First-principles data

compound & system & theory & remark & core-level N 1s binding-energy shift (relative to the mean line inside the GaN without the defect) [eV] & initial-state part of the N 1s shift (relative to the mean line inside the GaN without the defect) [eV] & final-state (screening) part of the N 1s shift (relative to the mean line inside the GaN without the defect) [eV] \\
\hline
Al2O3/GaN(0001) interface & N atom (bonded to 4 Ga at 1.94 to 2.06 Å; 2.3 Å from the defect's centre; 1.4 Å into the GaN from the interface at the Ga face (0001) of GaN) at interstitial H (charge -1; 2.7 Å into the GaN from the interface at the Ga face (0001) of GaN) in a stack & PBEsol ΔSCF on HSE06 geometries & atoms' shifts narrowly missed their lab check; one small model of the interface; the glass has partly ordered & -0.46 & -0.40 & -0.06 \\